DFT results

trigonal Sr₂CN₂Cl₂ (P3̄m1) | mTASK | mean electron effective mass 1.36 electron masses
CoPt4Ni3Si4 (Pm), +3% biaxial strain in the (001) plane | DFT (PBEsol) | volume 12.9 Å³ per atom
orthorhombic SnBr₂ (Pnma), [001] axis strained uniaxially by -1.5% | DFT-LDA | mean electron effective mass 0.44 electron masses
orthorhombic ZnMnO₂F₂ (Cmmm) | r2SCAN+rVV10 | formation energy -2.06 eV per atom
orthorhombic RbNiVO₄ (Pnma) | DFT (r2SCAN) | calculated gap between filled and empty bands at the mesh's k-points, which can be wider than the band gap (0 if under 0.1 eV) 0.93 eV
hexagonal RbKNaP (P6₃mc) | DFT (r2SCAN) | elastic constant C13 10.25 GPa | elastic constant C33 22.95 GPa | elastic constant C44 10.06 GPa | Poisson's ratio (Hill average) 0.246 | longitudinal speed of sound in a polycrystal 3.707 km/s | transverse speed of sound in a polycrystal 2.150 km/s
tetragonal BaCrS₂ (P4/nmm), (001)-plane biaxial strain: +3%, cell clamped out of plane | DFT (PBEsol) | calculated band gap 0.00 eV
ZnCuAl4O8 (F-43m) | PBEsol+DMFT | largest lasting moment of a d shell in the paramagnet 0.947 μB | largest instantaneous moment of a d shell 0.975 μB